Computed values

triclinic ordered Mg0.25Hg0.25Zn0.5Te0.75Se0.25 (P1) by GLLB-SC => theoretical band gap 1.55 eV